Calculated properties

| compound | symmetry | case | theory | remark | result | lab value |
|---|---|---|---|---|---|---|
| cubic perovskite CsYbCl$_3$ | - | +1.6% uniaxial deformation along [110] | MACE-MPA-0 (machine-learned potential) | - | average volume per atom 33 A^3/atom | - |
| monoclinic silver titanium fluoride Ag$_3$TiF$_7$ | #8 | - | HSE06 | - | average volume per atom 15 A^3/atom | - |
| cubic barium aluminum oxide Ba$_3$AlO | #221 | - | LAK | - | average volume per atom 34 A^3/atom | - |
| hexagonal lanthanum nickel gallium arsenide La$_2$Ni$_2$GaAs | #187 | - | PBEsol | - | C33 108.8 GPa; C44 7.35 GPa; direction-averaged Drude plasma frequency 3.100 eV; unscreened plasma energy in the basal plane 3.496 eV; c-axis Drude plasma frequency 2.094 eV; direction-averaged resistivity scaling figure of merit (ρ$_{0λ}$) 17.70 10⁻¹⁶ Ω m² | - |
| alpha-quartz SiO$_2$ | - | (0001) plane strained biaxially by +2%, remaining dimensions unchanged | PBEsol | - | ΔE vs. the undeformed cell 2.427 meV/atom; ⟨σ$_∥$⟩ (tension positive) 1.464 GPa | - |
| TiWSe2Te2 | P3m1 | - | rVV10 | - | average volume per atom 25 A^3/atom | - |
| zinc-blende BeS | - | -1% (110) biaxial strain | OFR2 | - | ΔE vs. the undeformed cell 2.083 meV/atom; ⟨σ$_∥$⟩ (tension positive) -2.211 GPa | - |
| Sc2TiZnN | P4/mmm | - | PBEsol | - | average volume per atom 15 A^3/atom | - |
| orthorhombic niobium vanadium oxide NbVO$_5$ | #31 | +2.4% (001) biaxial strain | WC | - | calculated energy band gap 1.8 eV | - |
| orthorhombic Au-Ag compound AuAg | #59 | - | r2SCAN+D3(BJ) | doubtful: it includes the strain energy of another functional's geometry | ΔE$_f$ 0.0 eV atom⁻¹ | Ag0.5Au0.5 (alloy, Fm-3m): formation enthalpy -0.95 kcal/mol (solid solution) |
| tetragonal tungsten molybdenum silicide W$_3$MoSi$_8$ | #123 | - | r2SCAN+SOC | - | near-Fermi-level density of states (DOS, window half-width ≈ 0.4 eV) 0.090 states/eV per atom | - |
| tetragonal Y$_2$SiTe | #123 | - | HSEsol | - | C13 18.78 GPa; C33 190.0 GPa; C44 28.56 GPa; Hill-averaged Poisson ratio 0.267; speed of sound (longitudinal, polycrystalline) 4.898 km s⁻¹; speed of sound (shear waves, polycrystal) 2.763 km s⁻¹ | - |
| tetragonal Ca-Au-Hg compound CaAuHg$_3$ | #107 | same cell size and shape as CaAuZn$_3$ | PBEsol | - | calculated energy band gap 0.0 eV | - |
| cubic cesium rubidium magnesium chloride CsRbMg$_2$Cl$_6$ | #225 | - | r2SCAN | - | ΔE$_f$ -2.2 eV atom⁻¹ | - |
| Na2AuH5 | I4mm | - | PBEsol+D3 | - | C13 15.83 GPa; C33 37.48 GPa; C44 14.78 GPa; Hill-averaged Poisson ratio 0.254; speed of sound (longitudinal, polycrystalline) 3.040 km s⁻¹; speed of sound (shear waves, polycrystal) 1.746 km s⁻¹ | - |
| NaFeO3 | R-3c | - | r2SCAN | not the ground state | ΔE$_f$ -1.3 eV atom⁻¹ | - |